Calculated properties

trigonal Ca2PbBr6 (P-31m, no. 162), (10-11) face, 9.0 Å slab
functional: r2SCAN meta-GGA
specific surface energy: 0.20 J/m^2

orthorhombic Hf2ZrCoCu2Al3 (Amm2, no. 38), (0 1 0) face, 16.7 Å slab
functional: PET-OMat-S (machine-learned potential)
specific surface energy: 1.85 J/m^2

triclinic PdAg2GaF6 (P-1, no. 2), (1 1 0) face, 12.9 Å slab
functional: HSE06 hybrid DFT
remark: doubtful: it includes the strain energy of another functional's geometry
specific surface energy: 0.02 J/m^2

tetragonal Ba2NiN2 (I4/mmm, no. 139), (0 0 1) face, 12.6 Å slab
functional: SevenNet-0 (machine-learned potential)
specific surface energy: 0.41 J/m^2

tetragonal GeSc2Te4 (I-4m2, no. 119), (1 0 0) face, 8.8 Å slab
functional: DFT-LDA
remark: doubtful: it includes the strain energy of another functional's geometry
specific surface energy: 0.42 J/m^2

trigonal Au5CuSn6 (P-31m, no. 162), (10-10) face, 6.4 Å slab
functional: r2SCAN+SOC
remark: doubtful: it includes the strain energy of another functional's geometry
specific surface energy: 0.74 J/m^2

monoclinic RuSnSe (P21/c, no. 14), (1 0 0) face, 11.8 Å slab
functional: GGA-PBEsol
specific surface energy: 0.90 J/m^2

Heusler VNi2Al, (1 1 0) face, 8.1 Å slab
functional: MACE-MPA-0 (machine-learned potential)
specific surface energy: 1.76 J/m^2

tetragonal magnesium indium selenide (I-42m, no. 121), (1 0 1) face, 10.3 Å slab
functional: HSE06 hybrid DFT
specific surface energy: 0.44 J/m^2

cubic ZrMnRh2 (Fm-3m, no. 225), (1 1 0) face, 8.9 Å slab
functional: HSE06 hybrid DFT
remark: doubtful: it includes the strain energy of another functional's geometry
specific surface energy: 1.97 J/m^2

monoclinic ordered Cd0.4Zn0.6S (C2, no. 5), (1 0 0) face, 8.8 Å slab
functional: GGA-PBEsol
specific surface energy: 0.88 J/m^2

PdAu8Zn6 (R-3), (0001) surface, 10.6 Å film
functional: SevenNet-0 (machine-learned potential)
specific surface energy: 0.66 J/m^2

monoclinic Fe2Pd8Sb (C2/m, no. 12), (1 0 0) face, 13.3 Å slab
functional: HSE06 hybrid DFT
remark: doubtful: it includes the strain energy of another functional's geometry
specific surface energy: 1.55 J/m^2

Ni4ZnO5 (Immm), (001) surface, 21.9 Å film
functional: PET-OMat-S (machine-learned potential)
remark: not the ground state
specific surface energy: 1.95 J/m^2

MgPtPd4 (Cmmm), (010) surface, 11.6 Å film
functional: r2SCAN+SOC
remark: doubtful: it includes the strain energy of another functional's geometry
specific surface energy: 1.67 J/m^2

rhombohedral TaVMoC2 (R3m, no. 160), (11-20) face, 9.1 Å slab
functional: optB88-vdW
remark: doubtful: it includes the strain energy of another functional's geometry
specific surface energy: 3.26 J/m^2

Hf2Mo2C3 (C2/m), (001) surface, 10.4 Å film
functional: r2SCAN meta-GGA
specific surface energy: 2.40 J/m^2

tetragonal YRhPO (P4/nmm, no. 129), (1 0 1) face, 10.5 Å slab
functional: N12
remark: doubtful: it includes the strain energy of another functional's geometry
specific surface energy: 1.10 J/m^2

MnFeCoNi (P3m1), (11-20) surface, 7.3 Å film
functional: PET-OMat-S (machine-learned potential)
specific surface energy: 2.62 J/m^2

Sr2GdO4 (Pbam), (100) surface, 9.2 Å film
functional: SevenNet-0 (machine-learned potential)
specific surface energy: 0.99 J/m^2

tetragonal Hf2TaNi (P4/mmm, no. 123), (1 1 0) face, 8.8 Å slab
functional: r2SCAN meta-GGA
specific surface energy: 1.99 J/m^2

triclinic LiC2HO2 (P-1, no. 2), (1 1 0) face, 8.9 Å slab
functional: vdW-DF-C09
specific surface energy: 0.42 J/m^2

Cs2LiIrBr6 (P-3m1), (11-20) surface, 7.4 Å film
functional: r2SCAN meta-GGA
specific surface energy: 0.17 J/m^2

cubic TaCoNiAl (F-43m, no. 216), (1 1 0) face, 8.3 Å slab
functional: SOGGA
remark: doubtful: it includes the strain energy of another functional's geometry
specific surface energy: 2.38 J/m^2

trigonal AuPd2InSn2 (P-3m1, no. 164), (10-10) face, 7.9 Å slab
functional: PET-OMat-S (machine-learned potential)
specific surface energy: 0.50 J/m^2

rhombohedral ScCu4P2 (R-3m, no. 166), (11-20) face, 3.9 Å slab
functional: HSE06 hybrid DFT
remark: doubtful: it includes the strain energy of another functional's geometry
specific surface energy: 1.01 J/m^2

tetragonal Zr2TaSi2 (P4/mbm, no. 127), (1 0 0) face, 17.1 Å slab
functional: LDA (VWN)
remark: doubtful: it includes the strain energy of another functional's geometry
specific surface energy: 2.92 J/m^2

cubic Sc6Sn2N (Fm-3m, no. 225), (1 1 1) face, 5.1 Å slab
functional: DFT-LDA
remark: doubtful: it includes the strain energy of another functional's geometry
specific surface energy: 1.37 J/m^2

tetragonal BaSr2In3 (P4/mmm, no. 123), (1 1 0) face, 8.6 Å slab
functional: optB88-vdW
remark: doubtful: it includes the strain energy of another functional's geometry
specific surface energy: 0.61 J/m^2

Li2TaO3 (C2/m), (010) surface, 4.4 Å film
functional: WC
remark: doubtful: it includes the strain energy of another functional's geometry
specific surface energy: 2.04 J/m^2

La3Pd2CuAl3 (P-62m), (10-10) surface, 18.8 Å film
functional: MACE-MPA-0 (machine-learned potential)
specific surface energy: 0.94 J/m^2

tetragonal ScGeSe (P4/nmm, no. 129), (1 0 0) face, 9.2 Å slab
functional: r2SCAN meta-GGA
specific surface energy: 1.14 J/m^2